When CsNbCl6 (R-3m) is calculated with r2SCAN+D3(BJ), the calculated minimum direct band gap is 2.414 eV.

We ran r2SCAN+SOC on Al4GaNPAs3 (Cm) and found that its calculated minimum direct band gap is 0.882 eV.

We ran HSE06+D3(BJ) on Sb2Se2Te (R3m) (+0.5% [0001] uniaxial strain) and found that its calculated minimum direct band gap is 0.462 eV.

We ran DD-RSH-CAM on Ba4HfGe3O12 (P4/mmm) and found that its calculated minimum direct band gap is 4.572 eV.

When KGaSnS4 (I-4) (-0.75% biaxial strain in the (001) plane) is calculated with CAM-B3LYP, the calculated minimum direct band gap is 6.270 eV. When unstrained KGaSnS4 (cubic, Pa-3) is measured, the band gap is 2.1 eV.

When CaSc2ZrO6 (R3) (+3.6% shear strain between [11-20] and [0001]) is calculated with r2SCAN0, the calculated minimum direct band gap is 7.305 eV.

When Al6As5Sb (P-4m2) is calculated with GW (G0W0 from HSE06), the calculated minimum direct band gap is 1.927 eV.

We ran LDA on TiSnO4 (Cmmm) (lattice parameters set to HfSnO4 values) and found that its calculated minimum direct band gap is 1.276 eV.

We ran rVV10 on Bi3S3O2 (I4/mmm) (+3% uniaxial strain along [100], other dimensions held) (remark: doubtful: the gap is so narrow that the bands may be crossed or inverted) and found that its calculated minimum direct band gap is 0.239 eV.

We ran HSE on K2SrSnTe4 (I-42m) (+0.75% [100] uniaxial strain) and found that its calculated minimum direct band gap is 1.754 eV.

We ran HLE16 on Al5P4As (I-4) (at a pressure of 2 GPa) and found that its calculated minimum direct band gap is 3.101 eV.

We ran SCAN on Cu2CaSiS4 (I-42m) and found that its calculated minimum direct band gap is 2.310 eV.